{"compound": "ScAgGe2", "space_group": "#129", "method": "hybrid DFT (HSE06)", "elastic constant C33 [GPa]": 137.8, "elastic constant C44 [GPa]": 49.61, "Poisson's ratio (Hill average)": 0.272, "longitudinal speed of sound in a polycrystal [km/s]": 4.755, "transverse speed of sound in a polycrystal [km/s]": 2.661, "elastic Debye temperature [K]": 335.6}
{"compound": "C24H15BiF6O8S8", "space_group": "#2", "method": "rVV10", "remark": "doubtful", "hole mass (harmonic mean over directions) [m_e]": 1.956}
{"compound": "B4PBiSb2", "space_group": "#25", "method": "PET-MAD-S 1.6 (machine-learned potential)", "formation energy [eV per atom]": 0.34}
{"compound": "V4MnRu", "space_group": "P4/mmm", "system": "+1.5% shear strain between [100] and [001]", "method": "BLYP", "theoretical band gap [eV]": 0.00}
{"compound": "KNi2IO6", "space_group": "R3", "method": "vdW-DF2", "remark": "not the ground state; doubtful: so small a gap may close between the k-points", "theoretical band gap [eV]": 0.02}
{"compound": "Nb6MoPd", "space_group": "#139", "system": "-1% biaxial strain in the (110) plane", "method": "DFT (r2SCAN)", "theoretical band gap [eV]": 0.00}
{"compound": "Mn2B2Si", "space_group": "#65", "method": "PET-OMat-S (machine-learned potential)", "formation energy [eV per atom]": -0.39}
{"compound": "C18H12P4", "space_group": "#2", "method": "BEEF-vdW", "mean electron effective mass [electron masses]": 1.21}